{"formula": "Ti_In near the a-HfO₂/a-In₂O₃ interface", "case": "within non-crystalline In₂O₃, 3.0 Å from interface no. 1", "xc": "HISS", "remark": "one site in one model; shallow levels aren't counted", "stable charge state at the VBM of amorphous In₂O₃ [e]": 3, "equilibrium defect charge in the n-type limit, EF = EC of amorphous In₂O₃ [e]": 1}